First-principles data

an SnS-type monolayer of GeS, at +2% strain along the zigzag axis with the other axis held, uniform polarization reversal at fixed lattice, s is the path length over all atoms
functional: r2SCAN+rVV10
remark: not checked against measurements
E(s = 0.21 Å) − E_initial: 101.6 meV per 4-atom cell
E(s = 0.43 Å) − E_initial: 359.2 meV per 4-atom cell
E(s = 0.71 Å) − E_initial: 568.8 meV per 4-atom cell
E(s = 1.18 Å) − E_initial: 275.4 meV per 4-atom cell
E(s = 1.52 Å) − E_initial: 239.8 meV per 4-atom cell